First-principles data

- LaLuO2S [P3m1], +1.5% biaxial strain in the (0001) plane, other dimensions held: PBE mean NN distance 2.251 angstrom, longest center-to-vertex distance in the O coordination polyhedron 2.384 angstrom